DFT results

According to PBEsol, ScAg2Zn3 [P6/mmm] has a theoretical band gap of 0.0 eV.

At the r2SCAN level, Ti4InO2S [P-6m2] shows a formation energy of -1.7 eV per atom.